Calculated properties

rhombohedral ordered Cd$_{0.5}$Zn$_{0.5}$GeO$_{3}$ (R3) | GGA-PBE | orientationally averaged effective hole mass (harmonic average) 2.939 m₀ | G$_{H}$ 42.94 GPa | Young's modulus E in the Hill approximation 112.2 GPa | elastic tensor component C$_{11}$ 275.4 GPa | elastic tensor component C$_{12}$ 114.6 GPa | elastic tensor component C$_{13}$ 32.22 GPa
monoclinic ordered In$_{0.5}$Ga$_{0.5}$Se (Cm), isolated sheet, 3L | PBE+D3(BJ) | orientationally averaged effective hole mass (harmonic average) 1.893 m₀
tetragonal ordered BTa$_{0.5}$Nb$_{0.5}$O$_{4}$ (I$\bar{4}$m2) | GGA-PBE | orientationally averaged effective hole mass (harmonic average) 1.857 m₀ | alloy formation enthalpy from the I41/amd parent compounds BNbO$_{4}$ and BTaO$_{4}$ -0.086 meV atom⁻¹
monoclinic ordered HfS$_{0.5}$Se$_{1.5}$ (Pm), isolated sheet, layer number N = 1 | rev-vdW-DF2 | orientationally averaged effective hole mass (harmonic average) 0.186 m₀
trigonal MgPb$_{2}$Br$_{6}$ (P$\bar{3}$1m) | GGA-PBEsol | orientationally averaged effective hole mass (harmonic average) 0.561 m₀ | G$_{H}$ 11.24 GPa | Young's modulus E in the Hill approximation 30.22 GPa | elastic tensor component C$_{11}$ 44.33 GPa | elastic tensor component C$_{12}$ 24.84 GPa | elastic tensor component C$_{13}$ 27.69 GPa
trigonal InGaAlN$_{3}$ (P3m1) | GGA-PBE (remark: doubtful) | orientationally averaged effective hole mass (harmonic average) 0.356 m₀
rhombohedral InAlS$_{3}$ (R3c) | GGA-PBE | orientationally averaged effective hole mass (harmonic average) 0.688 m₀ | G$_{H}$ 36.55 GPa | Young's modulus E in the Hill approximation 95.35 GPa | elastic tensor component C$_{11}$ 143.3 GPa | elastic tensor component C$_{12}$ 66.90 GPa
monoclinic ordered In$_{0.375}$Al$_{0.125}$Ga$_{0.5}$As (Pm) | r²SCAN | orientationally averaged effective hole mass (harmonic average) 0.126 m₀